DFT results

Ga3NAs2 (11-20) (No. 156), slab thickness = 7.5 Å / PBE / IP: 5.0 eV
ordered Cd0.75Zn0.25S0.5Se0.5 (11-20) (No. 160), slab thickness = 8.2 Å / PBE+D3 / IP: 5.9 eV
ordered PbS0.6Se0.2Te0.2 (11-20) (No. 160), slab thickness = 6.4 Å / PBEsol / IP: 4.5 eV
Al2CS (R3m), (11-20) surface, 13.8 Å film / LDA / IP: 4.8 eV